[DFT-PBE] Al1 In1 N2 in No. 156, +1% uniaxial strain along [0001]: calculated minimum direct band gap = 0.792 eV [experiment: Al0.5In0.5N (alloy, wurtzite, P63mc): optical gap 2.56 eV (film, sputtered on sapphire, degenerate n-type 10^20-10^21 cm-3, Burstein-Moss shifted)]
[DFT-PBEsol] C1 F1 K1 O3 Sr1 in No. 187, +1.5% uniaxial strain along [0001], other dimensions held (remark: without LO-TO splitting): highest phonon wavenumber at q = 0 (without LO–TO splitting) = 1428 cm⁻¹
[DFT-PBEsol] cubic tin monophosphide: bulk modulus = 83 GPa
[DFT-PBE] Hf1 O8 Zr3 in No. 115, +1.6% biaxial strain in the (001) plane, other dimensions held: m_e* = 0.84 m0
[WC] Co1 Pd1 Si4 Ti2 in No. 6 (remark: doubtful: it includes the strain energy of another functional's geometry): formation energy from the elements = -0.5 eV atom⁻¹
[PBE+D3(BJ)] bismuth disulfide in No. 12, +2% biaxial strain in the (001) plane, other dimensions held: calculated minimum direct band gap = 1.251 eV
[DFT-PBE] In1 N4 Sc1 Y2 in No. 160, -0.5% biaxial strain in the (11-20) plane: volume = 13 A^3/atom
[MACE-MPA-0 (machine-learned potential)] Al1 Cu2 Ni1 in No. 166, +2.25% uniaxial strain along [0001], other dimensions held: strain energy = 4.375 meV per atom, uniaxial stress (tension positive) = 4.831 GPa